Formula  Case  Method  Remark  Isotropic ¹¹⁵In HFCC [MHz]  A_min(¹¹⁵In) (hyperfine principal value of smallest magnitude) [MHz]  ¹¹⁵In HFCC (intermediate-magnitude principal component) [MHz]  Largest-magnitude eigenvalue of the In-115 hyperfine matrix [MHz]
amorphous InGaZnO4 of low density (5.24 g/cm³)  In atom (neighbours O at 2.07, 2.08, 2.13, 2.17 and 2.23 Å; nearest metal In at 3.24 Å; 4.49 Å from the defect) at an O vacancy (charge +1; the missing O was bonded to 2 In and 1 Ga; nearest metals Ga at 1.8 Å, In at 2.3 Å, In at 2.4 Å, Ga at 3.2 Å and In at 3.4 Å)  HSE06 on r²SCAN geometries  not checked against measurements; a learned potential made the glass; this method's Ga and In couplings were 30 to 70% too small in two measured radicals; the isotropic part lacks core polarization; this form is never the stable one in HSE06  77.5  75.8  75.9  80.8